Calculated properties

Task: estimate the r2SCANh result for LiBiO3 (lithium bismuthate) in Pccn.
Answer: formation energy from the elements -1.3 eV/atom

Task: estimate the HSE06 result for Ag2HgO2 in P43212.
Answer: theoretical minimum direct energy gap 1.39 eV

Q: What does strained cells' stresses (r2SCAN+rVV10) give for Cu2ZrSe3 in C2/m (temperature: 600, carriers: electrons, doping: 19)?
A: The longitudinal elastic modulus (AMSET input) is 91 GPa.

Q: What does MPB, on r2SCAN with the gap of HSE06 give for Sr6ZrO8 in Fm-3m?
A: The shortest anomalous-dispersion wavelength λ_min of a waveguide is 678 nm.